Computed values

- Sr2Ca2MgZn3 (space group Fmmm): MACE-MPA-0 (machine-learned potential) ΔEf -0.2 eV atom⁻¹
- orthorhombic RhNi₃Ta₂ (space group Amm2): LDA (remark: doubtful: it includes the strain energy of another functional's geometry) ΔEf -0.4 eV atom⁻¹
- rhombohedral GaIn₆P₃As₄ (space group R3m): HSE06 ΔEf -0.4 eV atom⁻¹
- monoclinic MoTiSe₄ (space group Cm): vdW-DF3-opt2 (remark: doubtful: it includes the strain energy of another functional's geometry) ΔEf -0.8 eV atom⁻¹
- tetragonal Ga₂Au₃AgTi₂ (space group P4mm): HSE06 ΔEf -0.2 eV atom⁻¹
- Mg4Sc6HfZr (space group I4/mmm): LDA ΔEf 0.0 eV atom⁻¹
- monoclinic Y₄Al₂O₉: PBEsol ΔEf -3.5 eV atom⁻¹
- tetragonal Cu₄AgLi₃Ba₄As₈ (space group I4̄2m): PBEsol ΔEf -0.7 eV atom⁻¹